- ordered Ge0.5Si0.5O2 (#65), ε_biax = +1.6% in the (001) plane: HSE06@PBE computed smallest direct gap 4.442 eV